Simulation summary

ScZrZn17 [R3m] | DFT-r2SCAN | unsigned quadrupole coupling constant (QCC) of Zr 2.39 MHz | highest Zr NQR frequency 0.716 MHz